First-principles data

compound	symmetry	case	functional	remark	result
Ti₂Pd₃Ag	P4mm	point defect Zn_Ag, 1 in every 4 substituted	TM	doubtful: it includes the strain energy of another functional's geometry	substitution energy -0.65 eV
NbMoAlC	P63mc	Cr substituting for Mo, 1 in 8	r2SCAN	-	lattice constant a 3.061 Å; lattice constant c 13.56 Å; mean distance from the doped site to its 3 nearest neighbours 1.995 Å; change in volume per atom -0.910 %
ordered In₀.₂₅Ga₀.₇₅P₀.₈₇₅As₀.₁₂₅	R3m	point defect Sn_Ga (site 5 of 6), 1 in every 18 substituted	HSE06	doubtful: it includes the strain energy of another functional's geometry	substitution energy 1.98 eV
scandium nickel borocarbide (ScNi₂B₂C)	I4/mmm	(1 0 0) slab, 5.0 Å thick layer	r2SCAN	-	density of states within about 0.2 eV of the Fermi level 0.614 states/eV per atom
Y₅Pd₄In	P4/mmm	point defect Sr_Y (14-fold site), 1 in every 20 substituted	PBEsol	doubtful	substitution energy 0.61 eV
HfPt₃S₈	C2/m	sheet, 2 monolayers	rVV10	-	electron affinity 5.42 eV
La₉Al₃O₂	P-3m1	point defect F_O, 1 in every 4 substituted	HSE06	-	density of states within about 0.4 eV of the Fermi level 0.693 states/eV per atom
BaSr3S4	P4/mmm	neutral S vacancy (next to 6 Sr), 32-atom cell	optPBE-vdW	-	net spin moment of the cell 0.003 μB; largest spin moment on one atom 0.000 μB
B2 iron monosilicide	-	point defect Bi_Si, 1 in every 16 substituted	r2SCAN	doubtful: the average over energy may be far from the value at the Fermi level itself, and can even change the other way	density of states within about 0.4 eV of the Fermi level 0.646 states/eV per atom
iridium diphosphide (IrP₂)	P2₁/c	(0 1 0) slab, 8.7 Å thick layer	r2SCAN	-	work function 5.18 eV
Ga₅BAs₆	Cm	neutral point defect V_Ga (site 4 of 5), periodic cell with 72 atoms	HSE06	-	computed widest gap near the Fermi level 0.665 eV; computed gap between filled and empty levels 0.000 eV
Zr₂AsN	P4/mmm	-	r2SCAN+D3(BJ)-ATM	-	volume 16.3 Å³ per atom
Ag₃Al₄	R3	neutral point defect Ag_Al (site 1 of 2), periodic cell with 28 atoms	r2SCAN	-	density of states within about 0.4 eV of the Fermi level 0.315 states/eV per atom
YbH2O2Cl	P21/m	Se substituting for Cl, 1 in 4	optB88-vdW	-	density of states within about 0.4 eV of the Fermi level 0.121 states/eV per atom
ZrTi₄N₂	R-3m	-	r2SCAN	-	lattice constant a 3.005 Å; lattice constant c 37.32 Å
Zr₃NbC₄	Cmmm	neutral point defect V_C (next to 1 Nb and 5 Zr), 32-site supercell, all Δμ = 0 relative to the elemental phases	PET-OMAD-S (machine-learned potential)	-	formation energy 1.23 eV
TaNbCN(11-20) slab	P3m1	7.4 Å thick layer	PBEsol	-	surface energy 3.07 J/m²
HfAg3	P4/nmm	neutral H interstitial, 32-atom cell	r2SCAN	-	largest shift of a host atom 0.227 Å
ordered RhAl₁.₅In₁.₅	Pmc2₁	-	r2SCAN	-	density of states within about 0.4 eV of the Fermi level 0.331 states/eV per atom
Hf₉In₂Ga₂₅	Imm2	intermediate pair configuration	HSE06	-	density of states within about 0.4 eV of the Fermi level 0.217 states/eV per atom
IrPTe	Pmn2₁	-	TM	-	volume 18.9 Å³ per atom
gadolinium cuprate (Gd₂CuO₄)	Cmce	-	HSE06	-	largest spin moment on one atom 6.916 μB
V4GeSiN2	P-6m2	(11-20) surface, 7.3 Å film	PBEsol	-	work function 4.12 eV
ScInTe3	Cc	Bi substituting for Te (next to 1 In and 2 Sc), 1 in 18	rev-vdW-DF2	-	computed gap between filled and empty levels 0.000 eV
ScPtGe	Pnma	(001) surface, 14.8 Å film	PBEsol	doubtful	density of states within about 0.2 eV of the Fermi level 0.492 states/eV per atom
Y3Pt2Ni	P4/mmm	-	HSE06	-	bulk modulus 105 GPa
CuGaAl(1 0 0) slab	P4/nmm	22.4 Å thick layer	HSE06	-	computed band gap 0.00 eV
Fe₄Co₄Ni₅	I4/m	-	r2SCAN	-	magnetic moment 1.73 μB per atom
Cu3Sn	P63/mmc	Pt substituting for Sn, 1 in 6	HSE06	doubtful	substitution energy -0.18 eV
Ta₃Al₂C	P4₁32	-	LDA	-	formation energy -0.48 eV per atom
Sn₂SbTe₃Se	C2	-	r2SCAN	-	density of states within about 0.4 eV of the Fermi level 0.344 states/eV per atom; energy of mixing from Sn2SbSe4 and Sn2SbTe4 in the Fdd2 structure 15.35 meV/atom
La₄AuBr₅(0 1 0) slab	C2/m	4.1 Å thick layer	r2SCAN	doubtful: the gap is so narrow that the bands may be crossed or inverted	computed smallest direct gap 0.109 eV